DFT results

Calculations on gaseous BCl2(hfac)⁻ (doublet, anion of: dichloro(hexafluoroacetylacetonato)borane) with ωB97X-D3(BJ) yield a q_Hirshfeld(B) of 0.16 e, a lowest net atomic charge on Cl from Hirshfeld population analysis of -0.24 e, a max. Hirshfeld charge on one Cl atom of -0.23 e, a total Hirshfeld charge on the hfac ligand of -0.69 e, a Hirshfeld spin population ρ_spin(B) of 0.02 and a minimum stockholder (Hirshfeld) spin population at an individual Cl atom of 0.00.